Computed values

Crystal  Symmetry  Theory  Remark  Result  observed
cotunnite SrF₂  -  DFT (r2SCAN)  -  density 4.74 g/cm³; energy above competing phases 27 meV/atom; cohesive energy 5.40 eV/atom  SrF2 (Fm-3m): density = 4.24 g/cm³ (293 K), cohesive energy = 367.1 kcal/mol
Er₂LuC₂  P2₁/m, monoclinic  DFT (r2SCAN)  4f moments left out; the magnetic order is undecided  largest atomic moment 0.07 μB; magnetisation 0.12 T; size of the spin polarisation at Fermi level 44 %  -